First-principles data

DFT-r2SCAN run on La3Al4Sn2 [C2/m, monoclinic] finished: density = 5.327 g/cm³, mean distance to the nearest neighbour = 2.820 Å, lattice constant a = 11.91 Å, lattice constant b = 4.515 Å, lattice constant c = 9.009 Å, β of the conventional cell = 101.4 °
r2SCAN+D3(BJ) run on Hf3ZrS4Se4 [P2/m], neutral Zr interstitial, 24-atom cell finished: largest shift of a host atom = 0.090 Å
vdW-DF-cx run on RhPt2ZnO6 [Cmmm], Au substituting for Pt, 1 in 6 (remark: doubtful: it includes the strain energy of another functional's geometry) finished: substitution energy = 2.2 eV
DFT-PBEsol run on Nb8Mn [I4/mmm, tetragonal] finished: density of states within about 0.4 eV of the Fermi level = 1.113 states/eV per atom
DFT-PBEsol run on K2Na2ThO4 [C2/m, monoclinic] finished: bulk modulus = 45 GPa
HSE12s run on LuFe2Si2 [I4/mmm, tetragonal], (100) face, 3.9 Å thick layer finished: net magnetic moment = 1.0 μB per atom
DFT-PBEsol run on Na3CrO4 [I-42m] finished: volume = 15 Å³ per atom
M08-SO run on ordered CdSe0.125Te0.875 [Pmm2, orthorhombic] finished: computed band gap = 2.5 eV
DFT-PBEsol run on In2Ga6N7Sb [Pm], neutral Li interstitial, 32-atom cell finished: density of states within about 0.4 eV of the Fermi level = 0.103 states/eV per atom
HISS run on In6Ga2PtO8 [Fm-3m, cubic] finished: computed widest gap near the Fermi level = 2.133 eV, computed gap between filled and empty levels = 2.133 eV
DFT-HSE06 run on Ga2Al2Te5Se [P1] finished: formation energy = -0.5 eV per atom
r2SCAN+rVV10 run on NaNiO2 [Pmmn, orthorhombic], (100) face, 8.4 Å thick layer finished: net magnetic moment = 0.4 μB per atom
DFT-r2SCAN run on Hf6MnAs2 [P-62m, hexagonal], P_As, 1 out of 6 finished: lattice constant a = 7.349 Å, lattice constant c = 3.635 Å, mean distance from the doped site to its 9 nearest neighbours = 2.816 Å, change in volume per atom = -0.722 %
GW (G0W0@r2SCAN) run on corundum-type In2O3 [R-3c], (0001) surface, 7.3 Å film finished: computed smallest direct gap = 3.587 eV [experiment: bulk In2O3 (Ia-3): band gap 2.6 eV]
DFT (LDA) run on RuCo2NiAl4 [C2] finished: density of states within about 0.4 eV of the Fermi level = 0.417 states/eV per atom, largest spin moment on one atom = 0.000 μB
SOGGA run on NiAu4Zn3 [P4/mmm], (110) surface, 8.8 Å film (remark: doubtful) finished: density of states within about 0.2 eV of the Fermi level = 0.409 states/eV per atom